DFT results

Formula & Case & Method & Shortest W–Ni interatomic distance [Å] & Shortest W–Al interatomic distance [Å] & W solute Bader net charge [e] & Change in grain boundary normal expansion with respect to the clean boundary [Å] \\
\hline
W-substituted Σ5 (210)[001] STGB (Al site) of CsCl-type NiAl & 2.73 solute atoms per nm² & r²SCAN & 2.48 & 2.82 & -0.17 & -0.02 \\